harmonic transition-state theory on r²SCAN+rVV10//rev-vdW-DF2 gives the reaction CH3CH* → CH3C* + H* on Mo(110) (remark: the same calculation in rev-vdW-DF2 missed its lab check on barriers) a log10 of the forward rate constant in s⁻¹ at 200 °C of 12.9, a log10 of the forward rate constant in s⁻¹ at 300 °C of 13.1, a log10 of the forward rate constant in s⁻¹ at 400 °C of 13.1 and a log10 of the reverse reaction rate per site in s⁻¹ at unit coverages and 300 °C of 4.4.

harmonic transition-state theory on rev-vdW-DF2 predicts that the decomposition of surface-bound RhCl2 to surface-bound RhCl and chlorine adatom on Rh(211) (remark: this method missed its lab check on barriers) has a log10 of the forward rate constant in s⁻¹ at 200 °C of 11.0, a log10 of the forward rate constant in s⁻¹ at 300 °C of 11.3, a log10 of the forward rate constant in s⁻¹ at 400 °C of 11.5 and a log10 of the reverse reaction rate per site in s⁻¹ at unit coverages and 300 °C of 8.2.

harmonic transition-state theory on r²SCAN+rVV10//rev-vdW-DF2 predicts that Ir(C2H4)* dissociation to Ir* + C2H4* over Al/Ir-terminated IrAl(110) (remark: the same calculation in rev-vdW-DF2 missed its lab check on barriers; no saddle was found on the path) has a log10 of the forward rate constant in s⁻¹ at 200 °C of 0.7, a log10 of the forward rate constant in s⁻¹ at 300 °C of 2.9, a log10 of the forward rate constant in s⁻¹ at 400 °C of 4.4 and a log10 of the reverse reaction rate per site in s⁻¹ at unit coverages and 300 °C of 7.1.

harmonic transition-state theory on optB88-vdW//rev-vdW-DF2 predicts that the reaction Ru(EtCp)2* + O* → Ru(cyclo[C(CHCH3)CHCHCHCH])(EtCp)* + OH* on Ru(10-11) (remark: the same calculation in rev-vdW-DF2 missed its lab check on barriers; a lower path, on which other bonds change too, may exist; the barrier may be too low, as DFT didn't follow the whole path) has a log₁₀(k1/s⁻¹), forward step, per site with θ = 1 for each adsorbed reactant, T = 200 °C of -2.4, a log₁₀(k1/s⁻¹), forward step, per site with θ = 1 for each adsorbed reactant, T = 300 °C of 0.3, a log₁₀(k1/s⁻¹), forward step, per site with θ = 1 for each adsorbed reactant, T = 400 °C of 2.3 and a log10 of the reverse reaction rate per site in s⁻¹ at unit coverages and 300 °C of -18.8.

harmonic transition-state theory on RPBE//rev-vdW-DF2 predicts that the decomposition of surface-bound CH2NC(CH3)NC to surface-bound CHNC(CH3)NC and hydrogen adatom on Ir(111) has a log10 of the forward rate constant in s⁻¹ at 200 °C of 8.5, a log10 of the forward rate constant in s⁻¹ at 300 °C of 9.4, a log10 of the forward rate constant in s⁻¹ at 400 °C of 10.0 and a log10 of the reverse reaction rate per site in s⁻¹ at unit coverages and 300 °C of 7.1.

harmonic transition-state theory on optB88-vdW//rev-vdW-DF2 predicts that the reaction CH2N* → CH2* + N* on Si-terminated tetragonal MoSi2(112) (remark: the same calculation in rev-vdW-DF2 missed its lab check on barriers; the surface itself rearranges) has a log10 of the forward rate constant in s⁻¹ at 200 °C of 4.4, a log10 of the forward rate constant in s⁻¹ at 300 °C of 6.0, a log10 of the forward rate constant in s⁻¹ at 400 °C of 7.1 and a log10 of the reverse reaction rate per site in s⁻¹ at unit coverages and 300 °C of 0.8.

harmonic transition-state theory on rev-vdW-DF2 predicts that the elementary step cyclo[CH2CHCHCH2CHCHCHCH]* → cyclo[CH2CHCHCHCHCHCHCH]* + H* on the Cu(111) surface (remark: this method missed its lab check on barriers) has a log10 of the forward rate constant in s⁻¹ at 200 °C of 7.4, a log10 of the forward rate constant in s⁻¹ at 300 °C of 8.6, a log10 of the forward rate constant in s⁻¹ at 400 °C of 9.4, a log10 of the reverse reaction rate per site in s⁻¹ at unit coverages and 300 °C of 6.2 and a base-10 logarithm of the reactive sticking coefficient at 300 °C of -2.1.

harmonic transition-state theory on r²SCAN+rVV10//rev-vdW-DF2 gives Ti(NH)Br* → TiNBr* + H* on N/Ti-terminated TiN(100) (remark: the same calculation in rev-vdW-DF2 missed its lab check on barriers; the barrier may be too low, as DFT didn't follow the whole path) a log10 of the forward rate constant in s⁻¹ at 200 °C of 3.2, a log10 of the forward rate constant in s⁻¹ at 300 °C of 4.8, a log10 of the forward rate constant in s⁻¹ at 400 °C of 5.9 and a log10 of the reverse reaction rate per site in s⁻¹ at unit coverages and 300 °C of 10.9.

harmonic transition-state theory on r²SCAN+rVV10//rev-vdW-DF2 predicts that surface decomposition of C2H5* to C2H4* + H* on the Si termination of NbSi2(10-12) (remark: the same calculation in rev-vdW-DF2 missed its lab check on barriers; the barrier may be too low, as DFT didn't follow the whole path) has a log10 of the forward rate constant in s⁻¹ at 200 °C of -2.8, a log10 of the forward rate constant in s⁻¹ at 300 °C of -0.1, a log10 of the forward rate constant in s⁻¹ at 400 °C of 1.8 and a log10 of the reverse reaction rate per site in s⁻¹ at unit coverages and 300 °C of 1.3.

harmonic transition-state theory on optB88-vdW//rev-vdW-DF2 gives the reaction SiI2N(C(CH3)(NCH3))(CH3)* → Me-amd* + SiI2* on Si-terminated IrSi(011) (axes b < a < c) (Me-amd: N,N'-dimethylacetamidinate) (remark: the same calculation in rev-vdW-DF2 missed its lab check on barriers) a log10 of the forward rate constant in s⁻¹ at 200 °C of 5.6, a log10 of the forward rate constant in s⁻¹ at 300 °C of 6.7, a log10 of the forward rate constant in s⁻¹ at 400 °C of 7.5 and a log10 of the reverse reaction rate per site in s⁻¹ at unit coverages and 300 °C of 3.9.

harmonic transition-state theory on rev-vdW-DF2 predicts that the formation of cyclo[CCH2CCHCHCHCHCH]* and H* from cyclo[CCH2CHCHCHCHCHCH]* on the Si termination of PtSi(011) (lattice constants b < a < c) (remark: this method missed its lab check on barriers) has a log10 of the forward rate constant in s⁻¹ at 200 °C of -1.9, a log10 of the forward rate constant in s⁻¹ at 300 °C of 0.7, a log10 of the forward rate constant in s⁻¹ at 400 °C of 2.6 and a log10 of the reverse reaction rate per site in s⁻¹ at unit coverages and 300 °C of 2.6.

harmonic transition-state theory on optB88-vdW//rev-vdW-DF2 predicts that the reaction Al(C2H5)(acac)* → Al(acac)* + C2H5* on Al-terminated RuAl(100) (acac: acetylacetonate) (remark: the same calculation in rev-vdW-DF2 missed its lab check on barriers) has a log10 of the forward rate constant in s⁻¹ at 200 °C of -3.0, a log10 of the forward rate constant in s⁻¹ at 300 °C of -0.3, a log10 of the forward rate constant in s⁻¹ at 400 °C of 1.6 and a log10 of the reverse reaction rate per site in s⁻¹ at unit coverages and 300 °C of 4.6.